Formula & Symmetry & Case & Method & Remark & Result \\
\hline
α-quartz SiO2 & P3221 & Zr on Si's site next to interstitial Li, net spin 0 μB at charge +1 and 1 μB at charge 0 & DD-r2SCAN & from an extrapolated curve; such barriers missed their lab check, and real ones can be far lower & classical barrier to electron trapping by the defect in charge state +1, from configuration-coordinate curves 0.54 eV \\
monoclinic gallium oxide & - & sulfur incorporated on the oxygen sublattice (S_O), 3-fold Ga-coordinated O site, mean distance 1.91 Å, total magnetic moment 0 μB for q = +2 and 1 μB for q = +1 & HISS & a lower electronic state was found; one charge is never the lowest (negative U); one vibration describes it poorly; the host also self-traps holes; such barriers missed their lab check, and real ones can be far lower & height of the crossing point above the initial-state minimum in the configuration coordinate diagram, hole capture at q = +1 0.19 eV \\
beta-Si3N4 & P63/m & B on Si's site next to C on N's site, on the N site with 3 Si neighbours at a mean 1.73 Å, net spin 0 μB at charge +2 and 1 μB at charge +1 & DD-r2SCAN & such barriers missed their lab check, and real ones can be far lower & height of the crossing point above the initial-state minimum in the configuration coordinate diagram, hole capture at q = +1 0.14 eV \\
3C-silicon carbide & F-43m & beryllium incorporated on the silicon sublattice (Be_Si), spin state with total moment 2 μB for defect charge 0 and 1 μB for defect charge -1 & HISS & the spin is unsure; the carrier changes its orbital on the way; from an extrapolated curve; such barriers missed their lab check, and real ones can be far lower & classical barrier to electron trapping by the defect in charge state 0, from configuration-coordinate curves 0.44 eV; height of the crossing point above the initial-state minimum in the configuration coordinate diagram, hole capture at q = -1 0.02 eV \\
sapphire (alumina) & - & oxygen vacancy defect neighboring germanium incorporated on the aluminum sublattice (v_O–Ge_Al), spin state with total moment 0 μB for defect charge -1 and 1 μB for defect charge -2 & DFT-HSE06 & the carrier changes its orbital on the way; one vibration describes it poorly; such barriers missed their lab check, and real ones can be far lower & classical barrier to electron trapping by the defect in charge state -1, from configuration-coordinate curves 0.07 eV; Eb (Marcus), electron capture, q = -1 0.02 eV \\